DFT results

At the r2SCAN level, a Zn atom (bonded to 4 O; 2.96 Å from the defect) at an O vacancy holding one H (charge +1; as H on metal; the missing O was bonded to 3 Ga; nearest metals Ga at 1.6 Å, Ga at 2.1 Å, Ga at 2.7 Å, Ga at 2.8 Å and In at 3.3 Å) in non-crystalline InGaZnO4 formed by cooling at 3 kelvin per picosecond (remark: not checked against measurements; a learned potential made the glass; includes a lasting rearrangement of the glass; without the cell's charged background, about 0.2 eV higher per unit of positive charge; with the core hole its sign may differ) shows a ΔEB(Zn 1s, initial state) with respect to the pristine-film Zn average of -0.26 eV and a Zn 1s binding energy shift without final-state effects, relative to the same atom in the absence of the defect of -0.08 eV.